Calculated properties

Compound & Space group & Case & Theory & Remark & Isotropic part of the ¹³⁹La hyperfine tensor [MHz] & Anisotropic HF constant b of ¹³⁹La (defined by A∥ = a + 2b) [MHz] \\
\hline
hexagonal La2O3 & P-3m1 & Si on La's site next to interstitial O, charge +2, spin 1/2, about Cs symmetry, nucleus: La with 8 O at 2.31 to 3.20 Å, 2.59 Å from the atom with the most spin, mean of 2 alike & PBEsol on HSE06 geometries & the isotropic part lacks core polarization & -6.78 & 3.40 \\